Relaxed structures from a DFT study of Au on Al's site in Ga3AlP4 (P-43m)

They can include metastable forms and reference structures, such as a clean host or a free molecule. Learned potentials proposed many of the starting structures, and made any amorphous part.

A periodic cell (Al5AuGa18P24), relaxed in r2SCAN:
48
Lattice="-5.4595 -5.4595 5.4595 -5.4595 5.4595 5.4595 -5.4595 0 -10.9189" pbc="T T T"
P -6.872 1.382 -6.814
Ga -8.204 -2.803 -5.456
Al -5.505 -0.001 -5.476
Ga -8.195 2.816 -5.463
P -6.853 -1.385 -4.107
P -9.57 1.423 -4.118
P -4.139 1.374 -4.139
P -9.476 -4.199 -4.009
Ga -13.545 0.005 -2.816
Ga -8.21 0.019 -2.763
Ga -2.808 -0.017 -2.819
Ga -10.906 -2.798 -2.743
Ga -5.469 -2.732 -2.732
Ga -10.919 2.806 -2.74
P -9.553 -1.372 -1.39
P -4.124 -1.344 -1.385
P -12.251 1.373 -1.391
P -6.836 1.359 -1.377
P -6.784 -4.083 -1.321
P -9.547 4.106 -1.339
Ga -8.192 -2.72 -0.001
Al -10.9 0.003 -0.006
Al -5.482 0.003 0.008
Ga -8.19 2.716 0
P -6.832 4.109 1.337
P -6.829 -1.375 1.389
P -12.258 -1.345 1.385
P -9.545 1.359 1.377
P -4.13 1.375 1.388
P -1.454 -1.252 1.452
Ga -5.471 -2.8 2.74
Ga -10.911 -2.731 2.73
Ga -5.46 2.806 2.735
Ga -13.573 -0.016 2.817
Ga -8.171 0.019 2.76
Ga -2.833 0.01 2.811
P -6.908 -4.199 4.009
P -9.529 -1.381 4.106
P -4.146 -1.42 4.141
P -6.809 1.423 4.115
Ga -8.178 -2.8 5.448
Al -10.877 0.004 5.473
Al -5.461 0.015 5.459
Ga -8.182 2.817 5.458
Au -5.46 5.44 5.456
P -6.773 -1.421 6.775
P -9.506 1.383 6.813
P -9.465 -1.255 9.465

A periodic cell (Al5AuGa18P24, atomic moments summing to 1.2 μB), relaxed in r2SCAN:
48
Lattice="-5.4595 -5.4595 5.4595 -5.4595 5.4595 5.4595 -5.4595 0 -10.9189" pbc="T T T"
P -6.816 1.356 -6.827
Ga -8.187 -2.737 -5.475
Al -5.453 0.001 -5.458
Ga -8.164 2.745 -5.478
P -9.536 -4.089 -4.093
P -6.832 -1.361 -4.102
P -9.555 1.4 -4.11
Ga -13.595 0.004 -2.777
Ga -10.928 -2.743 -2.746
Ga -5.465 -2.726 -2.736
Ga -8.198 0.016 -2.745
Ga -2.737 -0.014 -2.725
Ga -10.924 2.765 -2.742
P -6.833 -4.087 -1.372
P -14.909 -1.351 -1.439
P -9.552 -1.363 -1.377
P -4.114 -1.362 -1.364
P -12.273 1.373 -1.378
P -6.826 1.365 -1.366
P -9.55 4.101 -1.362
Ga -8.192 -2.722 -0.001
Al -10.915 0.006 -0.007
Al -5.467 0.004 0.007
Ga -8.189 2.728 -0.001
P -9.55 -4.088 1.371
P -12.267 -1.361 1.363
P -6.83 -1.366 1.378
P -1.466 -1.342 1.434
P -9.553 1.366 1.365
P -4.109 1.371 1.374
P -6.83 4.103 1.362
Ga -10.916 -2.725 2.734
Ga -5.452 -2.744 2.746
Ga -13.644 -0.015 2.723
Ga -8.184 0.017 2.744
Ga -5.455 2.763 2.735
Ga -2.782 0.007 2.773
P -6.853 -4.086 4.095
P -9.552 -1.357 4.102
P -4.122 -1.367 4.123
P -6.824 1.4 4.107
Au -5.457 5.324 5.447
Ga -8.197 -2.733 5.471
Al -10.928 0.005 5.458
Al -5.461 0.02 5.458
Ga -8.211 2.748 5.474
P -6.797 -1.368 6.792
P -9.561 1.358 6.828

A periodic cell (Al5AuGa18P24, charge +2, atomic moments summing to 1.2 μB), relaxed in r2SCAN:
48
Lattice="-5.4595 -5.4595 5.4595 -5.4595 5.4595 5.4595 -5.4595 0 -10.9189" pbc="T T T"
P -6.806 1.35 -6.84
P -9.506 4.051 -6.823
Ga -8.143 -2.676 -5.511
Al -5.441 -0.006 -5.455
Ga -8.154 2.685 -5.43
P -9.52 -4.029 -4.123
P -6.818 -1.354 -4.094
P -9.546 1.35 -4.1
Ga -10.876 2.727 -2.752
Ga -10.957 -2.712 -2.738
Ga -8.184 -0.011 -2.721
Ga -2.757 -0.046 -2.709
Ga -5.465 2.716 -2.722
P -6.85 -4.091 -1.387
P -9.549 -1.377 -1.37
P -4.135 -1.377 -1.354
P -12.283 1.381 -1.383
P -6.829 1.361 -1.359
P -9.552 4.1 -1.376
Ga -8.196 -2.744 -0.002
Al -10.921 0 -0.018
Al -5.481 0 0.016
Ga -8.197 2.716 -0.003
P -9.544 -4.092 1.38
P -12.267 -1.375 1.352
P -6.844 -1.383 1.375
P -1.448 -1.417 1.362
P -9.563 1.36 1.355
P -4.118 1.377 1.384
P -6.845 4.1 1.374
Ga -5.441 -2.721 2.739
Ga -13.643 -0.041 2.705
Ga -8.211 -0.012 2.718
Ga -2.749 0.025 2.727
Ga -10.929 2.715 2.715
Ga -5.521 2.725 2.744
P -6.882 -4.043 4.126
P -9.576 -1.356 4.09
P -4.101 -1.353 4.09
P -6.851 1.349 4.097
Ga -8.246 2.683 5.425
Ga -8.251 -2.68 5.511
Al -10.957 -0.009 5.45
Al -5.47 0.005 5.459
Au -5.469 5.449 5.467
P -6.842 -1.347 6.831
P -9.594 1.347 6.839
Ga -8.19 0.031 8.19

A periodic cell (Al5AuGa18P24, charge +4), relaxed in r2SCAN:
48
Lattice="-5.4595 -5.4595 5.4595 -5.4595 5.4595 5.4595 -5.4595 0 -10.9189" pbc="T T T"
P -6.836 1.36 -6.825
Ga -8.153 -2.71 -5.523
Al -5.471 -0.02 -5.456
Ga -8.179 2.715 -5.404
P -9.516 -4.106 -4.075
P -6.839 -1.383 -4.095
P -9.558 1.353 -4.102
P -4.11 1.366 -4.104
Ga -2.798 -0.07 -2.779
Ga -10.971 -2.721 -2.713
Ga -8.184 -0.021 -2.731
Ga -10.853 2.732 -2.737
Ga -5.466 2.698 -2.725
P -6.83 -4.093 -1.38
P -14.991 -1.361 -1.379
P -9.536 -1.39 -1.377
P -4.138 -1.368 -1.374
P -12.279 1.367 -1.389
P -6.838 1.354 -1.373
P -9.556 4.097 -1.361
Ga -8.197 -2.763 -0.01
Al -10.907 -0.013 -0.021
Al -5.495 -0.01 0.004
Ga -8.197 2.7 -0.012
P -6.842 4.102 1.347
P -12.261 -1.37 1.356
P -6.854 -1.392 1.362
P -1.426 -1.378 1.376
P -9.552 1.354 1.355
P -4.118 1.366 1.376
Ga -5.432 -2.727 2.696
Ga -8.209 -0.024 2.709
Ga -10.929 2.696 2.704
Ga -5.549 2.728 2.714
Ga -13.599 -0.077 2.761
Ga -2.774 0.043 2.755
P -6.883 -4.107 4.061
P -9.558 -1.382 4.073
P -4.113 -1.387 4.087
P -6.842 1.351 4.087
Al -10.926 -0.021 5.433
Ga -8.22 2.714 5.386
Au -5.472 -5.443 5.458
Ga -8.24 -2.712 5.503
Al -5.468 -0.002 5.452
P -6.83 -1.381 6.817
P -9.568 1.357 6.813
Ga -8.161 0.051 8.146

A periodic cell (Al5AuGa18P24, charge -2), relaxed in r2SCAN:
48
Lattice="-5.4595 -5.4595 5.4595 -5.4595 5.4595 5.4595 -5.4595 0 -10.9189" pbc="T T T"
P -6.801 1.353 -6.858
Al -5.446 0.017 -5.488
Ga -8.184 2.731 -5.521
Ga -8.2 -2.732 -5.43
P -9.523 -4.067 -4.076
P -6.8 -1.332 -4.104
P -9.552 1.382 -4.107
P -12.293 4.07 -4.083
Ga -10.874 -2.728 -2.755
Ga -5.448 -2.699 -2.725
Ga -13.649 -0.046 -2.722
Ga -8.185 0.027 -2.746
Ga -2.71 0.048 -2.733
Ga -10.964 2.731 -2.738
P -4.067 -1.357 -1.367
P -9.552 -1.324 -1.36
P -6.807 1.385 -1.378
P -9.548 4.099 -1.381
P -6.807 -4.07 -1.35
P -12.292 1.353 -1.349
Ga -8.182 -2.69 -0.008
Al -10.926 0.015 0.01
Al -5.435 0.015 -0.024
Ga -8.18 2.751 -0.01
P -9.554 -4.073 1.334
P -6.808 -1.326 1.343
P -4.064 1.353 1.33
P -12.292 -1.355 1.355
P -9.552 1.387 1.362
P -6.815 4.096 1.366
Ga -10.912 -2.701 2.708
Ga -5.485 -2.732 2.737
Ga -13.652 0.049 2.718
Ga -8.176 0.024 2.726
Ga -2.709 -0.048 2.702
Ga -5.395 2.729 2.719
P -6.837 -4.068 4.058
P -4.099 -1.363 4.099
P -9.563 -1.33 4.087
P -6.808 1.38 4.088
Ga -8.16 -2.727 5.409
Al -10.92 0.016 5.472
Al -5.451 -0.002 5.45
Ga -8.173 2.726 5.504
P -6.801 -1.363 6.801
P -9.559 1.35 6.838
P -9.524 -1.389 9.522
Au -10.908 -0.003 10.906

A periodic cell (Al5AuGa18P24, charge -1, atomic moments summing to 0.6 μB), relaxed in r2SCAN:
48
Lattice="-5.4595 -5.4595 5.4595 -5.4595 5.4595 5.4595 -5.4595 0 -10.9189" pbc="T T T"
P -6.878 -1.317 -9.49
P -9.586 -1.392 -6.789
P -6.842 1.37 -6.826
Al -10.916 0.011 -5.457
Al -5.478 0.011 -5.475
Ga -8.192 2.778 -5.484
Ga -8.208 -2.771 -5.434
P -12.246 -1.393 -4.128
P -6.833 -1.356 -4.101
P -9.56 1.405 -4.105
P -9.5 -4.134 -4.026
Ga -13.593 -0.018 -2.767
Ga -2.766 0.021 -2.775
Ga -10.894 -2.763 -2.741
Ga -5.464 -2.71 -2.721
Ga -8.197 0.027 -2.746
Ga -10.938 2.774 -2.732
P -14.948 -1.321 -1.424
P -9.555 -1.345 -1.37
P -4.096 -1.346 -1.371
P -12.272 1.369 -1.366
P -6.819 1.378 -1.371
P -9.546 4.107 -1.352
P -6.796 -4.072 -1.325
Ga -8.188 -2.697 0.002
Al -10.914 0.015 0.007
Al -5.46 0.012 -0.001
Ga -8.187 2.734 0.002
P -9.58 -4.073 1.33
P -12.275 -1.346 1.375
P -6.819 -1.345 1.376
P -9.553 1.379 1.378
P -4.101 1.367 1.367
P -6.827 4.106 1.359
Ga -5.482 -2.765 2.747
Ga -10.91 -2.709 2.726
Ga -5.431 2.773 2.734
Ga -13.607 0.018 2.778
Ga -8.177 0.028 2.751
Ga -2.779 -0.016 2.769
P -6.882 -4.13 4.035
P -9.547 -1.35 4.106
P -6.81 1.406 4.109
Ga -8.171 -2.764 5.433
Al -10.899 0.014 5.482
Ga -8.177 2.779 5.488
Au -5.455 5.453 5.456
P -9.531 1.372 6.833

A periodic cell (Al5AuGa18P24, charge +1, atomic moments summing to 0.6 μB), relaxed in r2SCAN:
48
Lattice="-5.4595 -5.4595 5.4595 -5.4595 5.4595 5.4595 -5.4595 0 -10.9189" pbc="T T T"
P -6.846 1.378 -6.812
Ga -8.192 -2.766 -5.484
Al -5.481 -0.002 -5.456
Ga -8.175 2.787 -5.451
P -9.52 -4.152 -4.066
P -6.852 -1.379 -4.104
P -9.564 1.42 -4.114
P -4.109 1.372 -4.102
Ga -8.204 0.017 -2.754
Ga -2.776 -0.035 -2.769
Ga -10.931 -2.77 -2.744
Ga -5.454 2.727 -2.721
Ga -10.904 2.792 -2.736
P -14.892 -1.279 -1.468
P -6.815 -4.085 -1.36
P -9.548 -1.378 -1.389
P -4.13 -1.352 -1.374
P -12.264 1.377 -1.396
P -6.833 1.36 -1.369
P -9.548 4.111 -1.347
Ga -8.192 -2.73 -0.001
Al -10.901 0.007 -0.015
Al -5.481 0.004 0.015
Ga -8.189 2.72 -0.001
P -6.832 4.112 1.347
P -12.252 -1.35 1.373
P -6.832 -1.381 1.39
P -9.545 1.361 1.369
P -4.119 1.377 1.391
P -1.486 -1.273 1.464
Ga -5.448 -2.772 2.743
Ga -10.926 2.726 2.719
Ga -5.474 2.79 2.728
Ga -13.604 -0.035 2.767
Ga -8.177 0.017 2.752
Ga -2.829 0.028 2.823
P -6.868 -4.151 4.071
P -9.533 -1.374 4.102
P -4.143 -1.392 4.139
P -6.815 1.419 4.111
Ga -8.2 2.789 5.448
Ga -8.192 -2.761 5.476
Al -10.902 0.003 5.455
Al -5.46 0.029 5.459
Au -5.456 5.302 5.453
P -6.777 -1.393 6.776
P -9.533 1.378 6.813
Ga -8.088 0.023 8.09

A periodic cell (Al5AuGa18P24, charge +1, atomic moments summing to 1.7 μB), relaxed in r2SCAN:
48
Lattice="-5.4595 -5.4595 5.4595 -5.4595 5.4595 5.4595 -5.4595 0 -10.9189" pbc="T T T"
P -6.822 1.368 -6.824
Ga -8.171 -2.708 -5.485
Al -5.455 0.003 -5.456
Ga -8.182 2.723 -5.436
P -9.516 -4.05 -4.06
P -6.82 -1.362 -4.095
P -9.55 1.361 -4.092
Ga -10.939 -2.71 -2.717
Ga -8.182 -0.003 -2.729
Ga -2.742 -0.019 -2.745
Ga -10.891 2.725 -2.724
Ga -5.461 2.726 -2.728
P -6.826 -4.087 -1.368
P -14.976 -1.394 -1.4
P -9.547 -1.36 -1.361
P -4.102 -1.361 -1.368
P -12.282 1.367 -1.364
P -6.825 1.368 -1.368
P -9.554 4.098 -1.36
Ga -8.19 -2.733 -0.003
Al -10.916 0.001 0.005
Al -5.467 0.004 -0.005
Ga -8.19 2.723 -0.002
P -9.553 -4.087 1.365
P -12.279 -1.362 1.368
P -6.832 -1.361 1.359
P -1.411 -1.401 1.403
P -9.554 1.368 1.365
P -4.099 1.368 1.364
P -6.827 4.099 1.357
Ga -5.44 -2.71 2.712
Ga -13.638 -0.019 2.742
Ga -8.197 -0.004 2.725
Ga -2.744 0.023 2.74
Ga -10.919 2.727 2.725
Ga -5.491 2.726 2.72
P -6.862 -4.051 4.055
P -9.559 -1.362 4.092
P -4.1 -1.36 4.096
P -6.83 1.361 4.09
Ga -8.199 2.722 5.432
Au -5.463 -5.454 5.462
Ga -8.206 -2.71 5.48
Al -10.924 0.002 5.454
Al -5.461 0.009 5.459
P -6.823 -1.359 6.823
P -9.559 1.367 6.823
Ga -8.176 0.026 8.176

A periodic cell (Al5AuGa18P24, charge +3, atomic moments summing to 0.6 μB), relaxed in r2SCAN:
48
Lattice="-5.4595 -5.4595 5.4595 -5.4595 5.4595 5.4595 -5.4595 0 -10.9189" pbc="T T T"
P -6.833 1.377 -6.815
Ga -8.161 -2.712 -5.511
Al -5.468 -0.004 -5.449
Ga -8.164 2.742 -5.41
P -9.514 -4.1 -4.081
P -6.841 -1.371 -4.095
P -9.553 1.383 -4.103
Ga -2.789 -0.056 -2.756
Ga -13.589 0.057 -2.787
Ga -10.956 -2.735 -2.728
Ga -8.189 -0.003 -2.73
Ga -5.46 2.717 -2.716
Ga -10.861 2.761 -2.738
P -6.833 -4.084 -1.37
P -9.543 -1.38 -1.376
P -4.143 -1.356 -1.365
P -14.935 -1.324 -1.403
P -12.27 1.388 -1.39
P -6.832 1.363 -1.363
P -9.551 4.113 -1.352
Ga -8.194 -2.744 0.001
Al -10.903 0.009 -0.016
Al -5.49 0.005 0.022
Ga -8.194 2.713 -0.003
P -9.562 -4.084 1.369
P -12.25 -1.354 1.366
P -6.847 -1.382 1.386
P -1.459 -1.325 1.414
P -9.55 1.366 1.367
P -4.124 1.388 1.394
P -6.842 4.115 1.358
Ga -5.435 -2.735 2.732
Ga -8.202 -0.003 2.736
Ga -10.93 2.715 2.717
Ga -5.529 2.759 2.735
Ga -13.604 -0.06 2.756
Ga -2.796 0.057 2.786
P -6.887 -4.098 4.091
P -9.555 -1.367 4.098
P -4.121 -1.368 4.111
P -6.839 1.387 4.108
Ga -8.222 2.748 5.414
Ga -8.23 -2.711 5.509
Al -10.925 -0.002 5.452
Al -5.468 0.019 5.463
Au -5.466 5.423 5.459
P -6.812 -1.368 6.813
P -9.56 1.376 6.825

A periodic cell (Al11AuGa36P48, atomic moments summing to 1.2 μB), relaxed in r2SCAN with forces of up to 0.10 eV/Å left:
96
Lattice="5.4595 10.9189 5.4595 5.4595 5.4595 -10.9189 -5.4595 10.9189 -5.4595" pbc="T T T"
Ga 0 13.655 -13.653
P 1.37 15.006 -12.282
Ga -2.731 13.643 -10.914
Ga 2.731 13.64 -10.917
Al 0.001 16.366 -10.924
Ga 2.728 19.105 -10.921
P 4.094 9.532 -9.567
P 1.365 12.277 -9.554
P -1.365 15.008 -9.552
P 4.096 15.008 -9.555
P 1.358 17.74 -9.56
P 4.086 20.481 -9.561
Ga 5.463 8.159 -8.208
Ga -2.727 10.922 -8.182
Ga 2.735 10.904 -8.195
Ga 0.001 13.643 -8.187
Ga 5.463 13.646 -8.187
Ga 2.729 16.376 -8.195
Ga 8.157 16.409 -8.216
Ga 0 19.104 -8.19
Ga 5.448 19.113 -8.195
Ga 2.724 21.84 -8.193
P 9.48 17.767 -6.884
P 4.099 6.814 -6.827
P 1.368 9.545 -6.829
P 6.825 9.546 -6.836
P -1.355 12.276 -6.817
P 4.094 12.279 -6.83
P 1.365 15.015 -6.825
P 6.824 15.023 -6.831
P 4.09 17.743 -6.826
P 1.361 20.474 -6.825
P 6.805 20.487 -6.833
P 4.083 23.201 -6.821
Al 0.005 5.459 -5.462
Ga -2.716 8.187 -5.455
Ga 2.735 8.184 -5.462
Al 0.007 10.906 -5.455
Al 5.458 10.911 -5.471
Ga -2.731 13.626 -5.45
Ga 2.729 13.645 -5.461
Ga 8.196 13.663 -5.466
Al -0.001 16.375 -5.455
Al 5.452 16.373 -5.463
Ga 2.725 19.106 -5.459
Ga 8.169 19.111 -5.489
Al 5.451 21.845 -5.461
P 1.376 6.813 -4.093
P -1.349 9.544 -4.084
P 4.096 9.555 -4.096
P 1.366 12.281 -4.097
P 6.819 12.286 -4.105
P -1.366 15.012 -4.089
P 4.088 15.013 -4.095
P 9.556 15.002 -4.079
P 1.359 17.749 -4.089
P 6.821 17.738 -4.107
P 4.095 20.465 -4.097
P -4.035 12.249 -4.048
Ga 2.73 5.444 -2.719
Ga 0.01 8.174 -2.725
Ga -2.697 10.914 -2.703
Ga 2.73 10.916 -2.727
Ga 0.003 13.646 -2.728
Ga 5.454 13.644 -2.732
Ga 2.729 16.382 -2.726
Ga 8.189 16.382 -2.736
Ga 0 19.132 -2.707
Ga 5.463 19.1 -2.734
P 1.359 4.073 -1.357
P -1.36 6.814 -1.359
P 4.096 6.821 -1.36
P 1.369 9.547 -1.363
P 4.098 12.28 -1.363
P 1.362 15.021 -1.369
P 6.821 15.001 -1.362
P -1.366 17.747 -1.366
P 4.105 17.74 -1.367
P -1.345 12.286 -1.348
P 1.398 20.462 -1.343
Au -0.027 0.088 -0.044
Al 0.002 5.445 0.003
Ga 2.735 8.187 0.009
Al 0 10.914 -0.001
Al 5.459 10.914 0.007
Ga 2.726 13.651 -0.006
Al 0 16.385 0
P 1.336 12.299 1.338
P 1.362 6.822 1.362
P 4.091 9.564 1.376
P 6.816 12.279 1.374
P 4.089 15.02 1.352
P 1.366 17.746 1.364
Ga 2.728 5.46 2.729
Ga 5.437 13.645 2.727
Ga 2.727 16.381 2.727

A periodic cell (Al11AuGa36P48, charge -2), relaxed in r2SCAN:
96
Lattice="5.4595 10.9189 5.4595 5.4595 5.4595 -10.9189 -5.4595 10.9189 -5.4595" pbc="T T T"
P 1.36 15.008 -12.306
Ga 2.718 13.645 -10.933
Al -0.003 16.361 -10.937
Ga 2.732 19.107 -10.921
P 4.093 9.532 -9.559
P 1.361 12.269 -9.566
P -1.366 15.005 -9.556
P 4.098 15.001 -9.564
P 1.358 17.733 -9.562
P 4.096 20.472 -9.554
Ga 5.503 8.166 -8.203
Ga 2.734 10.901 -8.2
Ga -0.01 13.622 -8.191
Ga 5.471 13.647 -8.178
Ga 2.736 16.37 -8.197
Ga -0.002 19.101 -8.189
Ga 5.465 19.102 -8.192
Ga 2.729 21.835 -8.181
Ga 5.409 24.568 -8.204
P 4.097 6.812 -6.835
P 1.364 9.545 -6.826
P 6.825 9.569 -6.812
P -1.376 12.271 -6.823
P 4.096 12.27 -6.822
P 1.363 15.001 -6.84
P 6.844 15.004 -6.824
P 4.106 17.725 -6.826
P 1.364 20.463 -6.821
P 6.815 20.482 -6.835
P 4.089 23.182 -6.799
Ga 2.728 8.163 -5.469
Al -0.017 10.902 -5.463
Ga 2.731 13.641 -5.461
Al 0.015 16.365 -5.463
Al 5.483 16.361 -5.459
Ga 2.75 19.099 -5.46
Ga 8.2 19.082 -5.506
Al 5.459 21.816 -5.472
Al 5.456 10.905 -5.445
Ga -2.743 13.626 -5.416
Ga 8.2 13.646 -5.408
Ga 2.715 24.541 -5.445
P 1.353 6.809 -4.099
P -1.385 9.548 -4.1
P 4.08 9.542 -4.096
P -4.083 12.292 -4.084
P 1.358 12.273 -4.103
P 6.795 12.263 -4.08
P -1.351 15.028 -4.095
P 4.099 15.004 -4.096
P 9.531 14.988 -4.075
P 1.38 17.722 -4.125
P 6.843 17.725 -4.099
P 4.127 20.457 -4.11
Ga 2.719 5.442 -2.725
Ga -0.014 8.186 -2.742
Ga 2.722 10.911 -2.723
Ga -2.748 10.958 -2.75
Ga -0.001 13.648 -2.728
Ga 5.461 13.641 -2.71
Ga 8.2 16.317 -2.735
Ga -2.715 16.386 -2.715
Ga 2.738 16.375 -2.731
Ga 0.053 19.106 -2.721
Ga 5.473 19.081 -2.745
Ga 2.726 21.777 -2.721
P 1.36 4.073 -1.367
P -1.364 6.813 -1.365
P 4.098 6.81 -1.364
P 1.356 9.542 -1.362
P -1.353 12.281 -1.354
P 4.094 12.266 -1.355
P 1.366 15.013 -1.364
P 4.121 17.721 -1.372
P -1.357 17.756 -1.358
P 1.387 20.447 -1.389
P 6.812 14.998 -1.333
Ga 2.717 19.108 -0.051
Al -0.001 5.435 -0.001
Ga 2.74 8.187 0.011
Al -0.001 10.922 -0.001
Al 5.46 10.902 0.022
Ga 2.727 13.644 0.005
Al 0.002 16.387 0.001
Al 5.448 16.356 -0.001
Au -0.001 21.823 -0.004
P 1.351 12.277 1.349
P 1.36 6.815 1.36
P 4.096 9.544 1.384
P 6.82 12.266 1.383
P 4.085 15.024 1.355
P 1.36 17.756 1.357
Ga 2.749 10.957 2.748
Ga 5.413 13.623 2.741
Ga 2.716 16.38 2.716
P 4.08 12.292 4.08

A periodic cell (Al11AuGa36P48, charge -1, atomic moments summing to 0.6 μB), relaxed in r2SCAN:
96
Lattice="5.4595 10.9189 5.4595 5.4595 5.4595 -10.9189 -5.4595 10.9189 -5.4595" pbc="T T T"
P 1.397 17.689 -14.955
P 1.37 15.003 -12.28
Ga 2.729 13.633 -10.92
Al 0.001 16.362 -10.919
Ga 2.734 19.106 -10.918
P 4.096 9.514 -9.562
P 1.367 12.262 -9.562
P -1.365 14.998 -9.553
P 4.094 15.004 -9.558
P 1.362 17.737 -9.558
P 4.093 20.481 -9.559
Ga 5.482 8.145 -8.193
Ga 2.738 10.889 -8.198
Ga 0.002 13.627 -8.19
Ga 5.461 13.639 -8.186
Ga 2.734 16.374 -8.193
Ga -0.005 19.098 -8.189
Ga 5.458 19.108 -8.197
Ga 2.728 21.84 -8.188
Ga 5.435 24.592 -8.201
P 9.499 17.716 -6.863
P 4.093 6.811 -6.812
P 1.367 9.54 -6.824
P 6.829 9.556 -6.823
P -1.361 12.266 -6.828
P 4.097 12.266 -6.826
P 1.364 15.005 -6.834
P 6.825 15.012 -6.836
P 4.101 17.735 -6.829
P 1.36 20.468 -6.828
P 6.817 20.48 -6.841
P 4.089 23.2 -6.819
Ga 2.73 8.172 -5.454
Al -0.002 10.902 -5.46
Al 5.467 10.912 -5.453
Ga 2.73 13.639 -5.465
Al 0.001 16.36 -5.459
Al 5.466 16.367 -5.462
Ga 2.737 19.103 -5.466
Ga 8.187 19.075 -5.5
Al 5.464 21.829 -5.483
Ga -2.751 13.589 -5.434
Ga 8.212 13.693 -5.434
P 1.36 6.804 -4.091
P -1.362 9.542 -4.092
P 4.09 9.551 -4.094
P 1.36 12.278 -4.101
P 6.823 12.291 -4.095
P -1.372 15.004 -4.094
P 4.092 15.007 -4.1
P 1.365 17.736 -4.112
P 6.823 17.735 -4.099
P 4.128 20.461 -4.127
P 9.52 15.055 -4.036
Ga 2.758 21.806 -2.761
Ga 2.72 5.428 -2.72
Ga -0.001 8.175 -2.731
Ga -2.702 10.917 -2.703
Ga 2.725 10.916 -2.726
Ga 0.001 13.646 -2.726
Ga 5.456 13.646 -2.722
Ga -2.72 16.389 -2.721
Ga 2.732 16.381 -2.733
Ga 8.158 16.362 -2.699
Ga 0.034 19.137 -2.723
Ga 5.463 19.095 -2.739
P 1.355 4.052 -1.362
P -1.36 6.807 -1.361
P 4.093 6.806 -1.363
P 1.362 9.545 -1.366
P 4.091 12.277 -1.362
P 1.362 15.022 -1.367
P 4.11 17.73 -1.371
P -1.355 17.772 -1.36
P 1.425 20.485 -1.411
P -1.343 12.283 -1.344
P 6.8 15.001 -1.334
Al -0.001 5.423 0
Ga 2.733 8.181 0.002
Al -0.001 10.91 -0.002
Al 5.456 10.908 0.005
Ga 2.724 13.649 -0.002
Ga 8.179 13.633 0.006
Al 0.001 16.396 -0.001
Al 5.443 16.364 0.007
Ga 2.729 19.125 -0.036
Au 0.004 21.828 -0.019
P 1.337 12.286 1.335
P 1.358 6.813 1.357
P 4.087 9.55 1.365
P 6.82 12.27 1.367
P 4.082 15.015 1.363
P 1.36 17.768 1.353
Ga 2.707 10.94 2.704
Ga 5.419 13.605 2.736
Ga 2.718 16.384 2.718

A periodic cell (Al11AuGa36P48, charge +1, atomic moments summing to 0.6 μB), relaxed in r2SCAN with forces of up to 0.11 eV/Å left:
96
Lattice="5.4595 10.9189 5.4595 5.4595 5.4595 -10.9189 -5.4595 10.9189 -5.4595" pbc="T T T"
P 1.425 17.669 -14.905
Ga 0.021 13.688 -13.651
P 1.386 15.007 -12.254
Au 5.447 5.594 -10.929
Al 0.002 10.935 -10.929
Al 5.463 10.894 -10.913
Ga 2.744 13.626 -10.903
Al 0.008 16.371 -10.906
Ga 2.733 19.111 -10.912
P 4.105 9.517 -9.558
P 1.367 17.744 -9.554
P 4.091 20.491 -9.556
P 1.371 12.268 -9.547
P -1.362 15.003 -9.546
P 4.095 15.009 -9.549
Ga 2.711 5.504 -8.173
Ga -0.001 8.2 -8.191
Ga 5.467 8.164 -8.176
Ga -2.715 10.934 -8.214
Ga 2.743 10.897 -8.19
Ga 0.008 13.64 -8.185
Ga 5.457 13.638 -8.193
Ga 2.728 16.376 -8.188
Ga 0.002 19.105 -8.193
Ga 5.448 19.117 -8.196
Ga 2.731 21.854 -8.198
P 9.465 17.71 -6.895
P 4.099 6.824 -6.799
P 1.372 9.548 -6.823
P 6.836 9.558 -6.819
P -1.355 12.263 -6.822
P 4.097 12.279 -6.826
P 1.365 15.009 -6.822
P 6.813 15.029 -6.841
P 4.094 17.745 -6.832
P 1.365 20.479 -6.836
P 6.815 20.482 -6.837
P 4.086 23.222 -6.831
Ga 2.73 2.743 -5.462
Al 0 5.479 -5.457
Ga -2.725 8.221 -5.459
Al 5.47 10.931 -5.465
Ga -2.74 13.593 -5.46
Ga 2.729 13.645 -5.459
Ga 8.213 13.702 -5.489
Al -0.012 16.365 -5.464
Al 5.449 16.381 -5.464
Ga 2.725 19.107 -5.473
Ga 8.175 19.104 -5.479
Ga 2.735 8.196 -5.447
Al 0.013 10.907 -5.45
P 1.375 6.816 -4.085
P -1.344 9.546 -4.08
P 4.107 9.566 -4.091
P 1.365 12.286 -4.095
P 6.841 12.32 -4.101
P -1.382 14.994 -4.087
P 4.087 15.021 -4.1
P 9.549 15.063 -4.056
P 1.353 17.749 -4.103
P 6.812 17.751 -4.105
P 4.095 20.469 -4.115
Ga 2.731 5.44 -2.721
Ga -2.734 5.472 -2.735
Ga 0.012 8.174 -2.718
Ga -2.657 10.899 -2.659
Ga 2.732 10.922 -2.731
Ga 0.007 13.649 -2.726
Ga 5.452 13.66 -2.737
Ga 2.726 16.394 -2.734
Ga -0.006 19.14 -2.739
P 1.359 4.056 -1.353
P -1.354 6.807 -1.359
P 4.094 6.816 -1.365
P 1.373 9.552 -1.368
P 4.094 12.292 -1.37
P 1.365 15.034 -1.372
P 6.816 15.015 -1.364
P -1.356 17.765 -1.369
P 4.096 17.754 -1.372
P 1.384 20.488 -1.38
P -1.329 12.296 -1.329
Ga 2.727 8.178 -0.008
Al 0.003 10.903 0.002
Al 5.456 10.918 -0.018
Ga 2.725 13.661 -0.012
Al 0.001 16.394 -0.001
P 4.084 9.56 1.346
P 1.331 12.305 1.326
P 1.364 6.817 1.361
P 6.818 12.279 1.354
P 4.092 15.016 1.36
P 1.364 17.766 1.358
Ga 2.731 5.463 2.729
Ga 2.672 10.927 2.656
Ga 5.453 13.636 2.716
